Computed values

With HSE06, we obtain for SrCa3Ge2O8 (Pm) (lattice fixed to that of SrCa3Sn2O8) a calculated band gap of 3.85 eV.